Simulation summary

spinel Mn ferrite [Fd-3m]; r2SCAN; ΔEf -1.8 eV atom⁻¹; vs measured: formation enthalpy = -1226.3 kJ/mol (298 K)
VFe2B2 [Pmma]; r2SCAN; ΔEf -0.5 eV atom⁻¹
NiFe2TiO6 [R3]; r2SCAN+U; ΔEf -2.1 eV atom⁻¹
MgPdAs [P63/mmc]; r2SCAN; ΔEf -0.5 eV atom⁻¹